amorphous Si<sub>3</sub>N<sub>4</sub> with 4.3 NH<sub>2</sub> and 4.3 NH per 100 Å² of surface, reaction N-H* + Si2Cl6 → N-SiCl3* + SiHCl3, 1.16 nm² cell, gas at 10 Pa
functional: transition-state theory on HSE06-D3(BJ)//r2SCAN+rVV10
remark: r2SCAN+rVV10 missed its lab check on sticking probabilities; a higher saddle may lie on the way; includes a surface proton's move; its edge-sharing tetrahedra may be unusually reactive; one patch of a glass that a learned potential made; the slab has a lower form; with estimated vibrations
base-10 logarithm of the unimolecular rate constant from the adsorbed state in s⁻¹ at 250 °C: 4.8

methylated amorphous SiO<sub>2</sub> with 2.8 × 10¹⁴ Si-CH<sub>3</sub>/cm² and 1.4 × 10¹⁴ OH/cm² (SiOCH model), reaction O-H* + Ru(tmm)(CO)3 → O-Ru(CO)3(tmm·H)* (Ru(tmm)(CO)3 = tricarbonyl(trimethylenemethane)ruthenium) at a full inhibitor layer of (dimethylamino)trimethylsilane (bound by SiMe3(NMe2) + H* → SiC3H9* + C2H7N; 0.7 per nm²), 1.45 nm² cell, gas at 10 Pa
functional: transition-state theory on rev-vdW-DF2//r2SCAN+rVV10
remark: not checked against measurements; one patch of a glass that a learned potential made; the slab may have a lower form; with estimated vibrations
base-10 logarithm of the unimolecular rate constant from the adsorbed state in s⁻¹ at 250 °C: -4.5